DFT-LDA run on B2 RuAl in Pm-3m, Hg substituting for Al, 1 in 16 finished: density of states within about 0.4 eV of the Fermi level = 0.736 states/eV per atom